Simulation summary

Formula & Space group & Case & Functional & Remark & Result \\
\hline
ZnRh2In & Fm-3m & on the lattice of LiRh2In & HISS & - & calculated band gap 0.00 eV \\
Pd$_4$Sr$_4$SbAs$_3$ & Imm2 & - & DFT-PBEsol & - & bulk modulus K 69 GPa \\
Ag5AlF8 & C2/m & - & DFT-PBEsol & doubtful & direction-averaged hole mass m$_h$ (harmonic mean) 2.727 m₀ \\
Al$_2$RuTi & P$\bar{6}$m2 & - & DFT (LDA) & - & bulk modulus K 155 GPa \\
Au$_3$RhTi$_4$ & I4/mmm & - & DFT-HSE06 & - & mean atomic volume 15.9 A^3/atom \\
SnPb$_2$STe$_2$ & P3m1 & at 1.5 GPa & DFT-PBEsol & - & calculated band gap 0.16 eV \\
GaSnSr$_2$Si & Pm & - & BEEF-vdW & - & heat of formation -0.46 eV/atom \\
HgHf$_5$ & P4/mmm & - & DFT-PBEsol & - & mean atomic volume 21.2 A^3/atom \\
SnCu$_2$Ca & P4/mmm & - & PET-OMat-S (machine-learned potential) & - & elastic stiffness coefficient c$_{44}$ 27.36 GPa; ν$_{VRH}$ 0.299; polycrystalline longitudinal elastic wave velocity v$_l$ 3.917 km s⁻¹; polycrystalline shear wave velocity 2.097 km s⁻¹; θ$_D$ from the mean sound velocity 259.1 K \\
Ga$_2$Li$_2$SSe$_3$ & C2 & - & DFT-PBEsol & - & lowest optical-branch frequency at the BZ center (negative for an imaginary mode) 73.31 1/cm; average high-frequency dielectric constant 5.779; long-wavelength index of refraction (isotropic average) 2.404 \\
stannite-type CdCu$_2$GeTe$_4$ & - & -1.6% uniaxial strain along [001] & DFT-r2SCAN & - & lowest optical-branch frequency at the BZ center (negative for an imaginary mode) 43.12 1/cm \\
CuAuPtHf & I$\bar{4}$m2 & - & DFT-PBEsol & without LO-TO splitting & highest-frequency Γ mode without LO–TO splitting 161 1/cm \\